ωB97M(2) with measured sublimation enthalpies run on RhCl(CO)2 + 1/6 Al(CH3)3 → Rh + 1/6 AlCl3 + 1/2 CH3Cl + 2 CO (Rh solid, all other species in the gas phase) (remark: the same calculation in ωB97M-V missed its lab check) finished: reaction enthalpy ΔH at T = 298 K = -0.63 eV
ωB97M-V with measured sublimation enthalpies and rev-vdW-DF2's formation energy of the solid run on reaction 2 NiCp(NO)(g) + SiCl4(g) + 8 H2(g) → Ni2Si(s) + 2 CpH(g) + 4 HCl(g) + 2 NH3(g) + 2 H2O(g) (remark: this method missed its lab check) finished: reaction enthalpy ΔH at T = 298 K = -7.76 eV
ωB97M-V with measured sublimation enthalpies run on the reaction MoHCp(CO)3(g) → Mo(s) + 1/2 C2H4(g) + 2 C2H2(g) + 3 CO(g) (remark: this method missed its lab check) finished: reaction enthalpy ΔH at T = 298 K = 4.80 eV
ωB97M-V with measured sublimation enthalpies run on the reaction Ru(EtCp)2(g) + 37 O3(g) → Ru(s) + 14 CO2(g) + 37 O2(g) + 9 H2O(g) (remark: this method missed its lab check) finished: reaction enthalpy ΔH at T = 298 K = -149.25 eV
ωB97M-V with measured sublimation enthalpies and rev-vdW-DF2's formation energy of the solid run on the reaction Ti(C6H6)2(g) + 2 SiH2Cl2(g) → TiSi2(s) + 2 C6H6(g) + 4 HCl(g) (remark: this method missed its lab check) finished: reaction enthalpy ΔH at T = 298 K = 0.39 eV
ωB97M-V with measured sublimation enthalpies and rev-vdW-DF2's formation energy of the solid run on reaction Ir(acac)(CO)2(g) + AlH(CH3)2(g) → IrAl(s) + CH3C(O)CHCCH2(g) + 1/3 CH3CCH(g) + 3 CO(g) + 10/3 H2(g), acac: acetylacetonate (remark: this method missed its lab check) finished: reaction enthalpy ΔH at T = 298 K = 2.54 eV
ωB97M-V with measured sublimation enthalpies and rev-vdW-DF2's formation energy of the solid run on reaction Sc(acac)3(g) + 3 [AlI3]2(g) + 6 H2(g) → Al3Sc(s) + 3 Al(acac)I2(g) + 12 HI(g), acac: acetylacetonate (remark: this method missed its lab check) finished: reaction enthalpy ΔH at T = 298 K = 11.72 eV
CCSD(T) with measured sublimation enthalpies and rev-vdW-DF2's formation energy of the solid run on the reaction 4/3 AlH3(N(CH3)3)(g) + 1/2 [RhCl(CO)2]2(g) → RhAl(s) + 1/3 AlCl3(g) + 4/3 N(CH3)3(g) + 2 CO(g) + 2 H2(g) finished: reaction enthalpy ΔH at T = 298 K = -2.16 eV
ωB97M(2) with measured sublimation enthalpies and rev-vdW-DF2's formation energy of the solid run on the reaction 31/2 [NiCl2]2(g) + 7 H2(g) + 12 SiH4(g) → Ni31Si12(s) + 62 HCl(g) (remark: the same calculation in ωB97M-V missed its lab check) finished: reaction enthalpy ΔH at T = 298 K = -34.50 eV
ωB97M-V with measured sublimation enthalpies and rev-vdW-DF2's formation energy of the solid run on reaction TaBr5(g) + 2 SiCl4(g) + 13/2 H2(g) → TaSi2(s) + 5 HBr(g) + 8 HCl(g) (remark: this method missed its lab check) finished: reaction enthalpy ΔH at T = 298 K = 7.73 eV
ωB97M(2) with measured sublimation enthalpies and rev-vdW-DF2's formation energy of the solid run on reaction of gaseous MoCl4 with 4 SiH3Cl(g) to give solid MoSi2, 2 SiCl4(g) and 6 H2(g) (remark: the same calculation in ωB97M-V missed its lab check) finished: reaction enthalpy ΔH at T = 298 K = -5.44 eV
ωB97M-V with measured sublimation enthalpies and rev-vdW-DF2's formation energy of the solid run on reaction Ru(CO)5(g) + 2 [Al(CH3)2Cl]2(g) → RuAl2(s) + 2 Al(CH3)Cl2(g) + 5 CO(g) + 6 CH3(g) (remark: this method missed its lab check) finished: reaction enthalpy ΔH at T = 298 K = 13.04 eV
ωB97M(2) with measured sublimation enthalpies and rev-vdW-DF2's formation energy of the solid run on reaction 3 Ir(CH2CHCH2)3(g) + 10 SiH3Cl(g) → Ir3Si5(s) + 9 CH3CHCH2(g) + 5 SiCl2(g) + 21/2 H2(g) (remark: the same calculation in ωB97M-V missed its lab check) finished: reaction enthalpy ΔH at T = 298 K = -2.19 eV
CCSD(T) with measured sublimation enthalpies and rev-vdW-DF2's formation energy of the solid run on reaction Ir(EtCp)(cod)(g) + SiHCl3(g) + 7/2 H2(g) → IrSi(s) + cyclo[C(CHCH3)CHCHCHCH](g) + 2 C2H4(g) + C2H2(g) + 2 CH4(g) + 3 HCl(g), cod: 1,5-cyclooctadiene finished: reaction enthalpy ΔH at T = 298 K = 3.18 eV
ωB97M-V with measured sublimation enthalpies run on reaction Ir(acac)(CO)2(g) + 9/2 O2(g) → Ir(s) + 6 CO2(g) + CO(g) + 7/2 H2(g), acac: acetylacetonate (remark: this method missed its lab check) finished: reaction enthalpy ΔH at T = 298 K = -18.25 eV
ωB97M(2) with measured sublimation enthalpies and rev-vdW-DF2's formation energy of the solid run on reaction NiCp(NO)(g) + 2 SiH3N(CH3)2(g) → NiSi2(s) + CpH(g) + 2 CH3NCH2(g) + 7/2 H2(g) + NO(g) (remark: the same calculation in ωB97M-V missed its lab check) finished: reaction enthalpy ΔH at T = 298 K = 2.68 eV